First-principles data

La5AgZn4 (P4/mmm) was studied in GGA-PBEsol, where its softest optical mode frequency at q = 0 (negative if unstable) equals 38.37 cm^-1. Within BEEF-vdW, W3TaS7Te (P3m1) is found to have an average DOS within approximately ±0.4 eV of the Fermi level of 0.219 states/eV per atom. Within r2SCAN+D3(BJ), a neutral Sn vacancy in Cd3Sn3WO12 (R3) (38-atom cell, from the pure elements) is found to have a formation enthalpy of 10.9 eV. A neutral Pb antisite on the Se site (site 2 of 5) in Sn4Pb2Se5Te (P3m1) (36-atom cell, chemical potentials of the pure elements) was studied in GGA-PBEsol, where its formation enthalpy equals 2.3 eV. Within HSE, the Ge2SnTe4(1 1 0) surface (C2/m) (thickness t = 7.7 Å) (remark: doubtful: it includes the strain energy of another functional's geometry) is found to have an E_surf of 0.2 J m-2. the SnRbCl3(1 0 0) surface (P2_1/m) (thickness t = 10.9 Å) was studied in r²SCAN, where its electron affinity (EA) equals 2.5 eV. A neutral Ca antisite on the Ba site in CaBa4F10 (I4/m) (30-atom simulation cell) was studied in HSE, where its calculated largest spacing between adjacent energy levels near the Fermi level equals 8.473 eV and its calculated highest occupied to lowest unoccupied eigenvalue gap equals 8.473 eV. CoCu2Al2 (I4mm) was studied in MACE-MPA-0 (machine-learned potential), where its Hill shear modulus equals 50.85 GPa, its Young's modulus E in the Hill approximation equals 136.7 GPa, its C11 equals 158.9 GPa, its C12 equals 139.9 GPa, its C13 equals 126.4 GPa and its C33 equals 221.1 GPa. Within r²SCAN, the Pt2SrAs2(0 1 0) surface (P2_1/c) (thickness t = 6.7 Å) is found to have an average DOS within approximately ±0.4 eV of the Fermi level of 0.534 states/eV per atom. The (110) surface of La2ScAg (P4mm) (15.1 Å film) was studied in r2SCAN+SOC, where its average DOS within approximately ±0.2 eV of the Fermi level equals 1.217 states/eV per atom. Within vdW-DF-C09, a neutral O-site vacancy (3-fold site) in SrSiV2O8 (P-3) (36-atom cell, chemical potentials of the pure elements) (remark: doubtful: it includes the strain energy of another functional's geometry) is found to have a formation enthalpy of 5.5 eV. Within HSE, the CuMgP(10-10) surface (P6_3mc) (thickness t = 10.2 Å) is found to have a calculated lowest direct band-gap energy E_dir of 0.809 eV. CrMo2NbN2 (P4mm) was studied in r²SCAN (remark: doubtful), where its magnetic moment equals 0.4 μB per atom. the SnPt2MgSr(1 0 0) surface (I-4m2) (thickness t = 6.5 Å) was studied in r²SCAN, where its E_surf equals 1.0 J m-2. the MgBaSi(0 1 0) surface (Pnma) (thickness t = 11.9 Å) was studied in HISS+SOC, where its ionization energy equals 3.1 eV. Within r²SCAN, AlCu11 (P-62m) is found to have an average DOS within approximately ±0.4 eV of the Fermi level of 0.297 states/eV per atom. Within GGA-PBEsol, a (110) film of AlPd (≈10-Å-thick layer) is found to have an electron work function of 4.6 eV. Zn replacing Ge in Heusler Co2MnGe (1 of 8 replaced) was studied in r²SCAN, where its substitutional energy equals 1.0 eV. Within r²SCAN, TiZrGe2O8 (Cmm2) is found to have an atomic volume of 10 Å³/atom. SrPt2Si (P3212) was studied in GGA-PBEsol, where its average DOS within approximately ±0.4 eV of the Fermi level equals 0.389 states/eV per atom. Au replacing Ni (14-fold site) in Ni2Ge (P6_3/mmc) (1 of 24 replaced) was studied in BLYP (remark: doubtful: it includes the strain energy of another functional's geometry), where its substitutional energy equals 1.0 eV. Within HSEsol, the CeCs2I6(1 1 1) surface (Fm-3m) (thickness t = 20.3 Å) (remark: doubtful: it includes the strain energy of another functional's geometry) is found to have an E_surf of 0.0 J m-2. Within PET-OMat-S (machine-learned potential), Ti replacing Ta in Au4Ta (C2/m) (1 of 6 replaced) is found to have a substitutional energy of -1.6 eV. In replacing Sn in SnRu2Zr (Fm-3m) (1 of 8 replaced) was studied in SevenNet-l3i5 (machine-learned potential), where its substitutional energy equals 0.4 eV. Within MACE-MPA-0 (machine-learned potential), the (10-11) surface of LaAl2C2 (P-3m1) (11.0 Å film) is found to have an E_surf of 1.1 J m-2. Within mBEEF, AuAsTe (Pnma) (remark: doubtful: it includes the strain energy of another functional's geometry) is found to have a formation energy per atom of -0.1 eV/atom. Ni replacing Co in Co4Zr3Ge4 (C2/m) (1 of 12 replaced) was studied in r²SCAN, where its substitutional energy equals -0.5 eV. the In5PAs2Sb2(1 0 0) surface (Imm2) (thickness t = 8.8 Å) was studied in HSE, where its electron affinity (EA) equals 3.7 eV. SnW4V (Amm2) was studied in PET-MAD-S 1.6 (machine-learned potential), where its atomic volume equals 16 Å³/atom. Within AM05, Br replacing Se in chalcopyrite InCuSe2 (1 of 16 replaced) (remark: doubtful: it includes the strain energy of another functional's geometry) is found to have a substitutional energy of 0.8 eV. Within r2SCAN+D3(BJ), a sheet of Po3Bi2 (R-3m) (number of layers: 2) is found to have a mean NN distance of 3.179 Å, a thickness excluding van der Waals radii of 18.31 Å and a mean interlayer distance of 10.56 Å. A neutral Au antisite on the Cu site in Cu2Au10Ca (P-1) (26-atom cell, chemical potentials of the pure elements) was studied in r2SCAN+SOC (remark: doubtful: it includes the strain energy of another functional's geometry), where its formation enthalpy equals 0.2 eV.